diamond (Fd-3m) with As_C defects at a concentration of 5.5×10²¹ cm⁻³ (site fraction 3.12%), non-SOC calculation, ordered array of neutral impurities, host at its undoped r2SCAN lattice constants; HSE06 on r2SCAN geometries (remark: not checked against measurements); ratio of free-electron concentration to dopant concentration: 1; computed energy gap of the pure host crystal: 5.296 eV
Zn2SnO4 (P4122) with 6.25% of the O sites occupied by F (3.1×10²¹ cm⁻³), periodic array of neutral dopants, site beside 3 Zn and 1 Sn, at the undoped r2SCAN lattice, site symmetry 1, no SOC; r2SCAN (remark: not checked against measurements; another form is close in energy, and other methods may prefer it); ratio of free-electron concentration to dopant concentration: 1